DFT results

Within PBEsol+DMFT, TiBi in Pm-3m is found to have a largest long-lived d-shell local moment in the paramagnetic state of 0.478 μB, a largest instantaneous d-shell magnetic moment of 1.763 μB and a QP mass enhancement of 1.387.
Within PBEsol, Mn2CrGa3 in P4/mmm (remark: not the ground state) is found to have an enthalpy of formation of -0.05 eV atom⁻¹.
lithium trisilicate in Pbcm (ε_[100] = +0.8%, uniaxial) was studied in DD-r2SCANH, where its calculated energy band gap equals 9.82 eV.
CuGa₂PS₂ in I-4m2 was studied in AM05, where its volume equals 19.0 Å3/atom.